Electrons in NbIrS4 (Pmn21) was studied in HSE06+SOC, where its Seebeck coefficient at 300 K (doping 1e+18 per cm³) equals -628 μV/K, its Seebeck coefficient at 300 K (doping 1e+19 per cm³) equals -430 μV/K, its Seebeck coefficient at 300 K (doping 1e+20 per cm³) equals -234 μV/K and its Seebeck coefficient at 300 K (doping 1e+21 per cm³) equals -58 μV/K.
Within r²SCAN+SOC, electrons in Ba2MgF6 (I4/mmm) is found to have a Seebeck coefficient at 300 K (doping 1e+18 per cm³) of -444 μV/K, a Seebeck coefficient at 300 K (doping 1e+19 per cm³) of -251 μV/K, a Seebeck coefficient at 300 K (doping 1e+20 per cm³) of -91 μV/K and a Seebeck coefficient at 300 K (doping 1e+21 per cm³) of -29 μV/K.
Holes in CaTi5O11 (Pnma) was studied in r²SCAN+SOC (remark: The holes are so heavy that they may hop rather than move in bands, which the calculation assumes), where its Seebeck coefficient at 300 K (doping 1e+18 per cm³) equals 744 μV/K, its Seebeck coefficient at 300 K (doping 1e+19 per cm³) equals 545 μV/K, its Seebeck coefficient at 300 K (doping 1e+20 per cm³) equals 346 μV/K and its Seebeck coefficient at 300 K (doping 1e+21 per cm³) equals 143 μV/K.
Electrons in the conduction band of triclinic YPSe4 (P-1, triclinic) was studied in HSE06+SOC, where its Seebeck coefficient at 300 K (doping 1e+18 per cm³) equals -527 μV/K, its Seebeck coefficient at 300 K (doping 1e+19 per cm³) equals -330 μV/K, its Seebeck coefficient at 300 K (doping 1e+20 per cm³) equals -149 μV/K and its Seebeck coefficient at 300 K (doping 1e+21 per cm³) equals -39 μV/K.